Simulation summary

1. stannite Cu2GeSe4Zn in I-42m, Ga substitutional on Zn (Ga_Zn), 1-in-4 replacement: r2SCAN substitution energy 0.73 eV
2. Mg2Pd3Sn3 in P6_3/mcm, Pb substitutional on Mg (Pb_Mg), 1-in-8 replacement: r2SCAN substitution energy 1.50 eV
3. Al2CuPd in Fm-3m, Co substitutional on Pd (Co_Pd), 1-in-8 replacement: r2SCAN substitution energy 0.90 eV
4. Fe4NbTi in F-43m, Cu substitutional on Fe (Cu_Fe), 1-in-16 replacement: PET-OMat-S (machine-learned potential) substitution energy 0.55 eV
5. chalcopyrite CuAlS2 in I-42d, Pb substituting for Al, 1 in 8: PBEsol substitution energy 2.95 eV
6. ilmenite-type CdO3Sn, Cu substitutional on Cd (Cu_Cd), 1-in-8 replacement: PBEsol substitution energy 2.30 eV
7. S6Se2TaW3 in Pmm2, Br substitutional on Se (Br_Se), 1-in-4 replacement: r2SCAN+D3(BJ) substitution energy -0.24 eV
8. AlGaSc in P-6m2, Zn substitutional on Ga (Zn_Ga), 1-in-12 replacement: r2SCAN substitution energy 0.12 eV
9. ordered Mg0.25Zn0.75S0.625Se0.375 in P3m1, Li substitutional on Zn (Li_Zn) (site 3 of 6), 1-in-18 replacement: HSE06 (remark: doubtful: it includes the strain energy of another functional's geometry) substitution energy 0.92 eV
10. Co7Ta6 mu phase, Zn substitutional on Co (Zn_Co) (6-fold site), 1-in-28 replacement: PBEsol substitution energy 0.16 eV
11. Ir3Pt3V2 in P-6m2, Mo substitutional on vanadium (Mo_V) (site 2 of 2), 1-in-6 replacement: PBEsol substitution energy 0.78 eV
12. O4Sn2Ti in P4_2/mbc, Ir substitutional on Sn (Ir_Sn), 1-in-8 replacement: LDA (remark: doubtful: it includes the strain energy of another functional's geometry) substitution energy 4.60 eV